Computed values

1. the aqueous equilibrium [PbCl(H2O)3]⁺ ⇌ [PbCl(OH)(H2O)2] + H⁺: r2SCAN-D4/SMD//B3LYP-D4 with no outer waters and a literature proton hydration energy (remark: the same calculation in ωB97M-V/SMD missed its lab check; the method's mean absolute error on like measurements is 4.0 log units) pKa at 25 °C 7.8
2. the aqueous equilibrium [Ce(NO3)(H2O)8]²⁺ ⇌ [Ce(NO3)(OH)(H2O)6]⁺ + H2O + H⁺, ligand, in any protonation state: nitrate: r2SCAN-D4/SMD//B3LYP-D4 with no outer waters and a literature proton hydration energy (remark: the same calculation in ωB97M-V/SMD missed its lab check; the method's mean absolute error on like measurements is 4.0 log units; Ce's f orbital was held fixed, which can move it by several kJ/mol) pKa at 25 °C 4.6
3. aqueous conversion of Ti(C2H3O2)(OH)3(H2O) and H2O into the TiO(C2H3O2)(OH)2(H2O)2⁻ anion and H⁺, ligand, in any protonation state: acetate: LC-ωPBE-D3(BJ)/SMD//B3LYP-D4 with no outer waters and a literature proton hydration energy (remark: the same calculation in ωB97M-V/SMD missed its lab check; the method's mean absolute error on like measurements is 4.1 log units) pKa at 25 °C 10.8
4. dissociation of aqueous [Si(C2HO4)(OH)3(H2O)] into [Si(C2O4)(OH)3]⁻, H⁺ and H2O, ligand, in any protonation state: oxalate: ωB97M-V/C-PCM//B3LYP-D4 with no outer waters and a literature proton hydration energy (remark: the same calculation in ωB97M-V/SMD missed its lab check) pKa at 25 °C -7.9
5. dissociation of [Al(C2H6O7P2)(H2O)5]⁺ into [Al(C2H5O7P2)(H2O)4], H2O and H⁺ in water, ligand, in any protonation state: 1-hydroxyethane-1,1-diphosphonate: ωB97M-V/C-PCM//B3LYP-D4 with no outer waters and a literature proton hydration energy (remark: the same calculation in ωB97M-V/SMD missed its lab check) pKa at 25 °C -6.1
6. aqueous acid–base equilibrium [Cu(C3H3O4)(H2O)2] ⇌ H⁺ + [Cu(C3H2O4)(H2O)2]⁻, ligand, in any protonation state: malonate: DLPNO-CCSD(T)/CBS//B3LYP-D4 plus ωB97M-V/SMD solvation with no outer waters and a literature proton hydration energy (remark: the same calculation in ωB97M-V/SMD missed its lab check; the method's mean absolute error on like measurements is 4.4 log units) pKa at 25 °C 9.2
7. aqueous equilibrium [WO2F(OH)2(H2O)]⁻ ⇌ [WO3F(OH)]²⁻ + H2O + H⁺: ωB97M-V/C-PCM//B3LYP-D4 with no outer waters and a literature proton hydration energy (remark: the same calculation in ωB97M-V/SMD missed its lab check) pKa at 25 °C 13.4
8. the aqueous equilibrium [Cu(HSO4)(H2O)5]⁺ ⇌ [Cu(SO4)(H2O)5] + H⁺, ligand, in any protonation state: sulfate: ωB97M-V/SMD//B3LYP-D4 with 12 explicit outer waters (remark: this method missed its lab check; the method's mean absolute error on like measurements is 1.6 log units) pKa at 25 °C -2.5, standard Gibbs energy of reaction at 25 °C -14.5 kJ/mol
9. the aqueous equilibrium [Au(H2O)2]⁺ ⇌ [Au(OH)(H2O)] + H⁺: r2SCAN-D4/SMD//B3LYP-D4 with no outer waters and a literature proton hydration energy (remark: the same calculation in ωB97M-V/SMD missed its lab check; the method's mean absolute error on like measurements is 4.0 log units) pKa at 25 °C 0.4
10. the aqueous equilibrium [Sb(C6H4O2)(OH)(H2O)] ⇌ [Sb(C6H4O2)(OH)2]⁻ + H⁺, ligand, in any protonation state: catecholate: DLPNO-CCSD(T)/CBS//B3LYP-D4 plus ωB97M-V/SMD solvation with no outer waters and a literature proton hydration energy (remark: the same calculation in ωB97M-V/SMD missed its lab check; the method's mean absolute error on like measurements is 4.4 log units) pKa at 25 °C 9.0
11. aqueous acid–base equilibrium [Ni(C6H4O2)(H2O)4] ⇌ H⁺ + [Ni(C6H4O2)(OH)(H2O)3]⁻, ligand, in any protonation state: catecholate: PBE0-D3(BJ)/SMD//B3LYP-D4 with 12 explicit outer waters (remark: the same calculation in ωB97M-V/SMD missed its lab check; the method's mean absolute error on like measurements is 2.2 log units) pKa at 25 °C 10.7
12. acid dissociation [In(C2H4NO2)(H2O)4]²⁺ ⇌ [In(C2H4NO2)(OH)(H2O)3]⁺ + H⁺ in water, ligand, in any protonation state: glycinate: PBE0-D3(BJ)/SMD//B3LYP-D4 with no outer waters and a literature proton hydration energy (remark: the same calculation in ωB97M-V/SMD missed its lab check; the method's mean absolute error on like measurements is 4.1 log units) pKa at 25 °C 2.5
13. aqueous equilibrium [MoOCl(OH)3(H2O)]⁻ ⇌ [MoO2Cl(OH)2]²⁻ + H2O + H⁺: ωB97M-V/SMD//B3LYP-D4 with no outer waters and a literature proton hydration energy (remark: this method missed its lab check; the method's mean absolute error on like measurements is 4.1 log units) pKa at 25 °C 12.7, standard Gibbs energy of reaction at 25 °C 72.3 kJ/mol
14. ionization equilibrium VOCl2(OH)(H2O)2 ⇄ H⁺ + VO2Cl2⁻ + 2 H2O in aqueous medium: ωB97M-V/C-PCM//B3LYP-D4 with no outer waters and a literature proton hydration energy (remark: the same calculation in ωB97M-V/SMD missed its lab check) pKa at 25 °C -8.5
15. ionization equilibrium [Ga(C2O4)(H2O)4]⁺ ⇌ H⁺ + [Ga(C2O4)(OH)(H2O)3] in aqueous media, ligand, in any protonation state: oxalate: DLPNO-CCSD(T)/CBS//B3LYP-D4 plus ωB97M-V/SMD solvation with no outer waters and a literature proton hydration energy (remark: the same calculation in ωB97M-V/SMD missed its lab check; the method's mean absolute error on like measurements is 4.4 log units) pKa at 25 °C 0.1
16. acid-base equilibrium [Si(C2O4)(OH)3]⁻ + H2O ⇌ H⁺ + [Si(C2O4)(OH)4]²⁻ in water, ligand, in any protonation state: oxalate: PBE0-D3(BJ)/SMD//B3LYP-D4 with no outer waters and a literature proton hydration energy (remark: the same calculation in ωB97M-V/SMD missed its lab check; the method's mean absolute error on like measurements is 4.1 log units) pKa at 25 °C 16.0
17. dissociation of [Cu(OH)(H2O)5]⁺ into [Cu(OH)2(H2O)3], H2O and H⁺ in water: LC-ωPBE-D3(BJ)/SMD//B3LYP-D4 with no outer waters and a literature proton hydration energy (remark: the same calculation in ωB97M-V/SMD missed its lab check; the method's mean absolute error on like measurements is 4.1 log units) pKa at 25 °C 8.7
18. the aqueous equilibrium [VOF3(H2O)2] ⇌ [VOF3(OH)(H2O)]⁻ + H⁺: PBE0-D3(BJ)/SMD//B3LYP-D4 with no outer waters and a literature proton hydration energy (remark: the same calculation in ωB97M-V/SMD missed its lab check; the method's mean absolute error on like measurements is 4.1 log units) pKa at 25 °C 1.0
19. the aqueous equilibrium [CoF(H2O)5]⁺ ⇌ [CoF(OH)(H2O)4] + H⁺: r2SCAN-D4/SMD//B3LYP-D4 with no outer waters and a literature proton hydration energy (remark: the same calculation in ωB97M-V/SMD missed its lab check; the method's mean absolute error on like measurements is 4.0 log units) pKa at 25 °C 11.6
20. the aqueous equilibrium C2H4O3 ⇌ C2H3O3⁻ + H⁺, ligand, in any protonation state: glycolate: r2SCAN-D4/SMD//B3LYP-D4 with 12 explicit outer waters (remark: the method's mean absolute error on like measurements is 2.0 log units) pKa at 25 °C 2.1
21. acid dissociation [HfF(OH)(H2O)5]²⁺ ⇌ [HfF(OH)2(H2O)4]⁺ + H⁺ in water: ωB97M-V/C-PCM//B3LYP-D4 with no outer waters and a literature proton hydration energy (remark: the same calculation in ωB97M-V/SMD missed its lab check) pKa at 25 °C -7.9
22. acid dissociation [Mn(C2H3N3)(H2O)5]²⁺ ⇌ [Mn(C2H2N3)(H2O)5]⁺ + H⁺ in water, ligand, in any protonation state: 1,2,4-triazole: ωB97M-V/SMD//B3LYP-D4 with no outer waters and a literature proton hydration energy (remark: this method missed its lab check; the method's mean absolute error on like measurements is 4.1 log units) pKa at 25 °C 5.1, standard Gibbs energy of reaction at 25 °C 29.3 kJ/mol
23. acid dissociation equilibrium [Ti(H2O)6]³⁺ ⇌ [Ti(OH)(H2O)5]²⁺ + H⁺ in water: LC-ωPBE-D3(BJ)/SMD//B3LYP-D4 with no outer waters and a literature proton hydration energy (remark: the same calculation in ωB97M-V/SMD missed its lab check; the method's mean absolute error on like measurements is 4.1 log units) pKa at 25 °C -4.4
24. ionization equilibrium [Ni(OH)(H2O)5]⁺ ⇌ H⁺ + [Ni(OH)2(H2O)4] in aqueous media: r2SCAN-D4/SMD//B3LYP-D4 with 12 explicit outer waters (remark: the same calculation in ωB97M-V/SMD missed its lab check; the method's mean absolute error on like measurements is 2.6 log units) pKa at 25 °C 8.3
25. ionization equilibrium [Cd(NO3)(H2O)5]⁺ ⇌ H⁺ + [Cd(NO3)(OH)(H2O)4] in aqueous media, ligand, in any protonation state: nitrate: ωB97M-V/C-PCM//B3LYP-D4 with no outer waters and a literature proton hydration energy (remark: the same calculation in ωB97M-V/SMD missed its lab check) pKa at 25 °C 11.0
26. the aqueous equilibrium [Cu(NO3)(H2O)5]⁺ ⇌ [Cu(NO3)(OH)(H2O)3] + H2O + H⁺, ligand, in any protonation state: nitrate: PBE0-D3(BJ)/SMD//B3LYP-D4 with 12 explicit outer waters (remark: the same calculation in ωB97M-V/SMD missed its lab check; the method's mean absolute error on like measurements is 2.2 log units) pKa at 25 °C 4.4
27. ionization equilibrium MoO2Cl(OH)(H2O)2 ⇄ H⁺ + MoO3Cl⁻ + 2 H2O in aqueous medium: DLPNO-CCSD(T)/CBS//B3LYP-D4 plus ωB97M-V/SMD solvation with no outer waters and a literature proton hydration energy (remark: the same calculation in ωB97M-V/SMD missed its lab check; the method's mean absolute error on like measurements is 4.4 log units) pKa at 25 °C -3.1
28. ionization equilibrium [Zn(C2HO4)(H2O)4]⁺ ⇌ H⁺ + [Zn(C2O4)(H2O)4] in aqueous media, ligand, in any protonation state: oxalate: r2SCAN-D4/SMD//B3LYP-D4 with no outer waters and a literature proton hydration energy (remark: the same calculation in ωB97M-V/SMD missed its lab check; the method's mean absolute error on like measurements is 4.0 log units) pKa at 25 °C 0.0
29. H⁺ release by C5H6N⁺ in water to form its conjugate base C5H5N, ligand, in any protonation state: pyridine: PBE0-D3(BJ)/SMD//B3LYP-D4 with 12 explicit outer waters (remark: the method's mean absolute error on like measurements is 1.6 log units) pKa at 25 °C 4.4
30. reaction [Ag(H2O)4]⁺ ⇌ [Ag(OH)(H2O)] + 2 H2O + H⁺ in aqueous solution: ωB97M-V/SMD//B3LYP-D4 with 12 explicit outer waters (remark: this method missed its lab check; the method's mean absolute error on like measurements is 1.6 log units) pKa at 25 °C 13.3, standard Gibbs energy of reaction at 25 °C 76.2 kJ/mol
31. the aqueous equilibrium [Y(OH)3(H2O)4] ⇌ [Y(OH)4(H2O)2]⁻ + H2O + H⁺: ωB97M-V/SMD//B3LYP-D4 with 12 explicit outer waters (remark: this method missed its lab check; the method's mean absolute error on like measurements is 1.6 log units) pKa at 25 °C 11.7, standard Gibbs energy of reaction at 25 °C 66.6 kJ/mol
32. the aqueous equilibrium [La(NH3)(H2O)7]³⁺ + H2O ⇌ [La(NH3)(OH)(H2O)7]²⁺ + H⁺: r2SCAN-D4/SMD//B3LYP-D4 with no outer waters and a literature proton hydration energy (remark: the same calculation in ωB97M-V/SMD missed its lab check; the method's mean absolute error on like measurements is 4.0 log units) pKa at 25 °C 11.1